[r²SCAN] wurtzite CdSe (P63mc) with an Cl-for-Se substitution level of 1.39%, 2.4×10²⁰ per cm³, periodically arranged neutral impurities, cell dimensions from r2SCAN+rVV10 for the undoped crystal, no spin-orbit interaction (remark: the same calculation in HSE06 missed its lab check): calculated ΔEg on doping (host-like band edges) = -0.013 eV
[DD-PBE0 on HSE06 geometries] sapphire (Al₂O₃), Hf-Zr pair (Hf_Al–Zr_Al), charge +1, spin 1/2, about C3 symmetry, nucleus: O with 2 Al at 1.86 to 1.87 Å, 1 Hf at 2.13 Å and 1 Zr at 2.18 Å, 2.18 Å from the atom with the most spin, mean of 3 alike: isotropic part of the ¹⁷O hyperfine tensor = -8.76 MHz, anisotropic ¹⁷O hyperfine coupling constant b (A∥ = a + 2b) = -5.20 MHz, CQ(¹⁷O) = -2.91 MHz, Voronoi spin population of the atom = 0.052 electrons
[r2SCAN on r2SCAN+rVV10 geometries] bare β-Ga2O3(010), F atom (in F4Mo; bonded to Mo; F-Mo 1.83 Å) of reacted MoF6 (split into F4Mo (on Ga and O) and 2 × F (on Ga)), coverage 0.73 per nm² (remark: the surface is metastable, as it has a lower form; other products may be lower; less sure, as electrons probably drifted into a level that the hole pulls down): QTAIM charge of F in the presence of the core hole, including the hole's charge = 0.06 e, Bader electron gain ΔN of the adsorbate in response to core ionization (overestimates the transferred charge) = 0.58
[r2SCAN molecular dynamics] free monolayer of h-BN, one impact of a neutral 15 eV Ar atom, incident along the normal, aimed at a point 0.1 Å from the highest B atom, on a line that passes 0.10 Å from B at the top and 1.38 Å from N at the top, slab at 0 K, depths below the host's highest atom, negative above it (remark: one trajectory, not a mean): potential energy change ΔV at 91.5 fs along the trajectory = 5.72 eV, potential energy change ΔV at 121.1 fs along the trajectory = 6.09 eV, potential energy change ΔV at 163 fs along the trajectory = 7.29 eV
[r2SCAN+rVV10] alpha-Bi₂Se₃, La replacing Bi: nearest-neighbour La–Se distance, charge state 0 = 2.98 angstrom, displacement of La from the lattice site in charge state 0 = 0.00 angstrom
[HSE06] V_O defect in the interface region of a-ZrO₂ on a-SiO₂, 2.0 Å from interface 2 in a-ZrO₂, coordinated by 3 Zr (remark: one site in one model; a metastable level; the glass itself may hold the carrier; not converged with the cell's size; a lower structure may be missing; this method missed its lab check): thermodynamic transition level ε(+2/+1) relative to the valence band maximum of amorphous ZrO₂ = 5.01 eV, depth of the (+2/+1) defect level below the conduction band edge of amorphous ZrO₂ = 0.06 eV, thermodynamic transition level ε(+2/+1) relative to the valence band maximum of amorphous SiO₂ = 5.50 eV, depth of the (+2/+1) defect level below the conduction band edge of amorphous SiO₂ = 1.97 eV
[binary-encounter-Bethe (BEB) theory on G0W0 levels//ωB97X-D3(BJ)] gaseous GeMe(SiH3), name: methyl(silyl)germanium (remark: not checked against measurements): kiz (Maxwellian, Te = 2 eV) = 7.6e-16 m³/s, kiz (Maxwellian, Te = 3 eV) = 4.8e-15 m³/s, kiz (Maxwellian, Te = 5 eV) = 2.5e-14 m³/s, kiz (Maxwellian, Te = 10 eV) = 1.1e-13 m³/s
[r²SCAN] WN in Pm-3m, Bi interstitial defect (remark: not checked against measurements; it pushes an atom of W off its site): heat of solution of Bi from bulk bismuth = 7.33 eV